Compound & System & Theory & Remark & Result \\
\hline
β-Si3N4(0001) with 6.0 NH2 and 6.0 NH per nm² & etch step (*N)2(*NH)SiH + HF(g) + H2O(g) → (*N)2(*NH)SiF + H2(g) + H2O(g) (HF replacing H, with H2O as the proton's relay), 1.50 nm² cell & r2SCAN+rVV10 & this method missed its lab check on barriers; a higher saddle may lie on the way & E_act (adsorbed reactants → TS) 2.02 eV \\
otherwise hydrogen-terminated Si(001)-2×1 surface & reaction GeCl3* + H* → GeCl2* + HCl(g) (elimination from an adsorbed fragment; the group's Cl leaves with the other site's H) at the two atoms of one dimer (Si-GeCl3 and Si-H), calculated in a cell of 2.36 square nanometers & HSE06-D3(BJ)//r2SCAN+rVV10 with a ωB97M-V cluster correction & not checked against measurements; the saddle may be that of another motion & energy barrier 2.94 eV \\
hydroxylated anatase TiO2(001) surface with a terminal OH density of 4.7 nm⁻² & reaction OH* + NH3 → NH2* + H2O (surface group's replacement), cell cross-section 1.28 nm² parallel to the surface & rev-vdW-DF2//r2SCAN+rVV10 & not checked against measurements; a barrierless path may exist; the barrier may be largely the molecule's release from another site & barrier height referenced to the adsorbed state 1.20 eV; saddle-point energy relative to the separated reactants 0.47 eV; reverse activation energy from the adsorbed products 0.13 eV; overall activation energy, largest rise from any state to a later one, with desorption included 1.50 eV \\
otherwise H-passivated Ge(001)-2×1 surface & reaction Si2H5* + H* → SiH2* + SiH4(g) (elimination from an adsorbed fragment; the group's SiH3 leaves with the other site's H, and its Si atom bonds to that site) at neighbouring atoms of two dimers in one row (Ge-Si2H5 and Ge-H), cell cross-section 2.56 nm² parallel to the surface & HSE06-D3(BJ)//r2SCAN+rVV10 with a CCSD(T) cluster correction & not checked against measurements; a lower path may exist & reaction barrier 2.63 eV; reverse activation energy from the adsorbed products 1.74 eV \\